formula & space group & case & method & result \\
\hline
ordered GaP0.5As0.5 & Cm & +3% biaxial strain in the (010) plane, other dimensions held & DFT-r2SCAN & minimum optical phonon frequency ω_min at the Γ point (imaginary modes negative) 73.18 cm⁻¹ \\
Ti4VIn3 & I4/mmm & +3% uniaxial strain along [100] & PET-OMAD-S (machine-learned potential) & σ (uniaxial, tension positive) 1.332 GPa \\
CGe13Si2 & P3m1 & -1% biaxial strain in the (0001) plane & DFT-HSE06 & theoretical electronic band gap 0.0 eV \\
SrVS3 & Pm-3m & on the lattice of SrSiS3 & MACE-MPA-0 (machine-learned potential) & bulk modulus 66 GPa \\